lithium zinc vanadate (P2_1, #4) by r2SCAN meta-GGA -> net magnetization 0.00 μB per atom
Ti2CuBe2 (P4/mbm, #127) by r2SCAN meta-GGA -> net magnetization 0.00 μB per atom
In2NbS2 (R3m, #160) by DFT-LDA -> net magnetization 0.00 μB per atom
2H-zinc sulfide by HSE06 hybrid DFT -> net magnetization 0.00 μB per atom
scandium(III) selenide (R-3m, #166) by r2SCAN meta-GGA -> net magnetization 0.00 μB per atom
SrAlGeH (P3m1, #156) by HSE06 hybrid DFT -> net magnetization 0.00 μB per atom
Lu3Al2F15 (P-1) by r2SCAN meta-GGA -> net magnetization 0.00 μB per atom
SnTaSe2 (P-6m2, #187) by DFT (PBE) -> net magnetization 0.00 μB per atom